Calculated properties

[r²SCAN+rVV10] single Rh adatom on the Rh_0.75Sb_0.25 surface alloy on Rh(111) (alloyed in the top layer only) (remark: this method missed its lab check on metal adatoms; the slab's magnetism may be an artefact; the added element's arrangement is assumed): adatom binding energy relative to the free atom (negative = bound) = -3.800 eV